Computed values

compound & space group & method & calculated band gap [eV] \\
\hline
Sr$_6$Y$_2$Al$_4$O$_{15}$ & C2 & HSE06 & 5.72 \\
Sr$_3$Fe$_2$O$_5$ & Immm & HSE06 & 2.22 \\
TiRhCu$_2$ & I4/mmm & r²SCAN & 0.00 \\
C$_6$H$_8$N$_2$O$_6$ & P$\bar{1}$ & HSE06 & 4.22 \\